KRbMg₃GeP₄ [P2, No. 3] by PET-MAD-S 1.6 (machine-learned potential) -> enthalpy of formation -0.7 eV per atom